We ran r²SCAN on NaNbS3 [R-3] and found that its volume is 22.8 Å³/atom.